| Compound | Space group | Method | Reciprocal of the direction-averaged inverse hole effective mass [m_0] | ΔH_mix relative to FePSe (P21/c) and FeAsSe (P21/c) [meV/atom] |
|---|---|---|---|---|
| Fe4AsP3Se4 | P1 | r2SCAN | 1.238 | 8.336 |